Simulation summary

monoclinic WNbGe4(100) (No. 12), slab thickness = 12.5 Å
functional: WC
density of states within about 0.2 eV of the Fermi level: 0.574 states/eV per atom

rhombohedral KBr (No. 160)
functional: HSE06
bulk modulus: 14 GPa
measured: KBr (NaCl type, Fm-3m): bulk modulus 15.2 GPa (mean cation polyhedral modulus, equals crystal's by symmetry)

orthorhombic Pd3Cs2S4(110) (No. 69), slab thickness = 10.8 Å
functional: r2SCAN
surface energy: 0.83 J/m²

TaNi4Cu (F-43m), Al substituting for Ni, 1 in 16
functional: PBEsol
density of states within about 0.4 eV of the Fermi level: 0.704 states/eV per atom

monoclinic ZrNa2Se3(010) (No. 12), slab thickness = 6.0 Å
functional: r2SCAN
remark: doubtful: it includes the strain energy of another functional's geometry
surface energy: 0.88 J/m²

Al5Se8, film, in (001) orientation,, around 10 angstroms thick, outermost selenium swapped out for tellurium
functional: HSE06
remark: doubtful
density of states within about 0.2 eV of the Fermi level: 0.173 states/eV per atom

trigonal Cu2Rh (No. 164), point defect Co(Rh), 1/9 substitution
functional: HSE06
substitution energy: -0.51 eV

tetragonal Ga6Ir4Y (No. 121)
functional: r2SCAN
lattice constant a: 6.528 Å
lattice constant c: 9.235 Å
density: 10.77 g/cm³
mean distance to the nearest neighbour: 2.478 Å
shortest distance between two atoms: 2.406 Å

monoclinic Sn3Si13 (No. 8), point defect Sn(Si)^{0} (site 3 of 13), cell size N_atoms = 48
functional: HISS
theoretical widest gap near the Fermi level: 0.689 eV
theoretical gap between filled and empty levels: 0.689 eV

tetragonal Ni4Pd8La (No. 139)
functional: PBEsol
remark: doubtful: it relaxed to a cell whose proportions differ from the given one's by over 8%
density of states within about 0.4 eV of the Fermi level: 1.313 states/eV per atom
spin polarisation near the Fermi level: -37.20 %
largest spin moment on one atom: 0.689 μB

hexagonal Ni3Pt (No. 194), point defect Li(Ni), 1/18 substitution
functional: PBEsol
lattice constant a: 5.094 Å
lattice constant c: 4.145 Å
mean distance from the doped site to its 12 nearest neighbours: 2.546 Å
change in volume per atom: -0.093 %

trigonal In3Pt2 (No. 164), point defect Zr(In) (6-fold site), 1/18 substitution
functional: MACE-MPA-0 (machine-learned potential)
substitution energy: -0.73 eV

monoclinic CuC4N2H4Cl2 (No. 12), 2D form, 1 monolayer
functional: r2SCAN+D3(BJ)
magnetic moment: 0.08 μB per atom

monoclinic PdN2O6 (No. 14)
functional: v2-sregTM
theoretical band gap: 1.72 eV

orthorhombic Sr2OTe (No. 63), point defect Sb(Te), 1/8 substitution
functional: HSE06
substitution energy: 2.25 eV

tetragonal Ru3HfSc2(101) (No. 123), slab thickness = 12.1 Å
functional: SCAN+rVV10
density of states within about 0.2 eV of the Fermi level: 0.598 states/eV per atom